- Ca2Rh3As (space group R-3m): PBEsol lowest optical phonon at the zone centre (negative if imaginary) 96.45 cm⁻¹, resistivity from phonons at 300 K (in the basal plane) 37.69 μΩ cm, resistivity from phonons at 300 K (along c) 24.41 μΩ cm, electron-phonon coupling constant λ 0.412, electrons' mean free path at 300 K 5.855 nm